AuSn2Bi [R-3m]
functional: PET-OMat-S (machine-learned potential)
V/N: 28.6 Å3/atom

SrRu2Ga2 [I4/mmm]
functional: r²SCAN
V/N: 19.2 Å3/atom

rhombohedral CuSiBiS [R3m]
functional: GGA-PBEsol
V/N: 22.5 Å3/atom

HfPt2Ni [I4/mmm]
functional: HISS
V/N: 15.0 Å3/atom